| Crystal | Space group | Case | Method | Remark | Result |
|---|---|---|---|---|---|
| (001) B1 InN surface | - | thickness t = 4.6 Å | PET-MAD-S 1.6 (machine-learned potential) | - | E_surf 0.95 J/m² |
| Sc3InGa2N6 | Cm | - | r²SCAN+rVV10 | - | computed largest spacing between adjacent energy levels near the Fermi level 1.691 eV; computed E_LUMO − E_HOMO 1.691 eV |
| (100) FeAlF5 surface | Immm | thickness t = 7.2 Å | SevenNet-0 (machine-learned potential) | - | E_surf 0.53 J/m² |
| hcp Ir | P63/mmc | V(Ir)^{×}, supercell size: 36 atoms | r²SCAN | - | average outward displacement of the defect's nearest neighbors -0.045 angstrom; largest displacement of a host atom 0.055 angstrom |
| (110) TaNb3 surface | Fm-3m | thickness t = 9.3 Å | GGA-PBEsol | - | average distance from each atom to its closest neighbor 2.746 angstrom; film thickness t from the outermost nuclear positions 6.776 angstrom; separation of the closest pair of atoms 2.734 angstrom |
| Ti2CuAl | Pmmm | - | rev-vdW-DF2 | - | formation energy from the elements -0.24 eV/atom |
| TaW2 | - | thin film exposing the (001) face, roughly 14 Å in thickness, a {110} face of the cubic parent, outermost tungsten substituted with rhenium | GGA-PBEsol | - | average distance from each atom to its closest neighbor 2.661 angstrom; thickness between the outermost atoms 11.00 angstrom; separation between a replacement atom and the closest atom in the rest of the thin film 2.635 angstrom |
| MgAg2 | Immm | - | PET-OMAD-S (machine-learned potential) | without LO-TO splitting | highest-frequency Γ mode without LO–TO splitting 231 cm-1 |